{"compound": "rhodochrosite (MnCO3)", "space_group": "R-3c", "method": "r²SCAN+U", "E_form [eV atom⁻¹]": -1.85, "expt.": "formation enthalpy = -212.4 kcal/mol, or -1.842 eV/atom (rhodochrosite, 298 K)"}
{"compound": "Pd8Si", "space_group": "I4/mmm", "method": "r²SCAN+DMFT at 600 K with a fixed double counting", "proportion of states on the magnetic ions at the poorer edge of the DMFT band gap, defined as 0 if the gap is absent or set by a broad band [%]": 0.00}
{"compound": "monoclinic Sr2ZnI6", "space_group": "Pc", "method": "r2SCAN", "net magnetic moment μ [μB/atom]": 0.00}
{"compound": "zircon-type YVO4", "method": "HSE06", "calculated band gap [eV]": 4.49, "expt.": "band gap = 3.7 eV (phosphor host, Eu activated)"}
{"compound": "rhombohedral MgV2S3", "space_group": "R-3c", "method": "r2SCAN", "rigidity modulus [GPa]": 61, "E [GPa]": 149}
{"compound": "triclinic Ag2CuAsO4", "space_group": "P1", "method": "HSE06", "calculated band gap [eV]": 1.07}
{"compound": "monoclinic BaNi2TiO6", "space_group": "C2/m", "method": "r²SCAN+U", "E_form [eV atom⁻¹]": -2.16}
{"compound": "cubic SrCu6O8", "space_group": "Fm-3m", "method": "r2SCAN", "remark": "the magnetic order is undecided", "highest magnetic moment on any atom [μ_B]": 0.37, "saturation magnetization [T]": 0.04, "absolute value of the spin polarization at EF [%]": 4}
{"compound": "tetragonal Ta3W", "space_group": "P4/mmm", "system": "(110) surface plane", "method": "r2SCAN", "surface energy σ [J/m^2]": 2.77}
{"compound": "orthorhombic SrYGaTe4", "space_group": "Pnma", "method": "r2SCAN", "atomic volume [A^3/atom]": 37.9}
{"compound": "monoclinic Cu4ZnMn2O8Te", "space_group": "C2/m", "method": "r²SCAN+U", "incompressibility [GPa]": 111}
{"compound": "triclinic Cu2Hg2SnO5", "space_group": "P1", "method": "r²SCAN+rVV10", "highest magnetic moment on any atom [μ_B]": 0.59, "absolute value of the spin polarization at EF [%]": 2, "energy gain of the FM state over the most stable alternative spin configuration [meV per magnetic atom]": -55}
{"compound": "trigonal CaCuZnMnSe4", "space_group": "P3m1", "method": "r2SCAN", "highest magnetic moment on any atom [μ_B]": 4.23, "saturation magnetization [T]": 0.00, "absolute value of the spin polarization at EF [%]": 0.00, "energy gain of the FM state over the most stable alternative spin configuration [meV per magnetic atom]": -113}
{"compound": "monoclinic AgSn2Bi3", "space_group": "P2_1/m", "method": "r²SCAN+rVV10", "volumetric mass density [g/cm³]": 8.88, "formation energy ΔEcp relative to the most competing phases [meV per atom]": 58, "E_coh per atom [eV atom⁻¹]": 2.90, "DOS at EF [per eV per atom]": 0.31}
{"compound": "cubic Ti2MnCo", "space_group": "Fm-3m", "system": "double counting: fixed, bands: pbesol, kelvin: 600", "method": "PBEsol+DMFT at 600 K with a fixed double counting, paramagnetic", "Eg (DMFT, paramagnetic) [eV]": 0.0, "DMFT mass enhancement 1/Z": 1.35, "linear specific-heat coefficient γ (DMFT, per f.u.) [mJ/(mol K²)]": 6.4, "local magnetic moment at long times in dynamical mean-field theory [μ_B]": 0.19, "instantaneous on-site magnetic moment m_inst (DMFT) [μ_B]": 1.81}
{"compound": "ilmenite-type MgSnO3", "space_group": "R-3", "method": "HSE06", "net magnetic moment μ [μB/atom]": 0.00}
{"compound": "tetragonal Hf2Ti2Pd", "space_group": "I4/mmm", "method": "r2SCAN", "E_form [eV atom⁻¹]": -0.27}
{"compound": "hexagonal Co3Ru", "space_group": "P6_3/mmc", "method": "r2SCAN", "atomic volume [A^3/atom]": 11.6}
{"compound": "rhombohedral Mn3TeO6", "space_group": "R3", "system": "(0001) surface plane", "method": "r²SCAN+U", "remark": "may be polar", "surface energy σ [J/m^2]": 0.77}
{"compound": "MnPd4Ag", "space_group": "P4/mmm", "method": "PBEsol", "volumetric mass density [g/cm³]": 11.07, "formation energy ΔEcp relative to the most competing phases [meV per atom]": 12, "DOS at EF [per eV per atom]": 0.74}
{"compound": "orthorhombic CaY2S4", "space_group": "Cmmm", "system": "(130) surface plane", "method": "r²SCAN+rVV10", "surface energy σ [J/m^2]": 0.70}
{"compound": "triclinic Ca3WInAs5", "space_group": "P-1", "method": "r2SCAN", "E_form [eV atom⁻¹]": -0.70}
{"compound": "triclinic Ni3ZrO5", "space_group": "P-1", "method": "r²SCAN+U", "atomic volume [A^3/atom]": 10.1}
{"compound": "hexagonal YNiZn4", "space_group": "P-6m2", "method": "r2SCAN", "atomic volume [A^3/atom]": 15.8}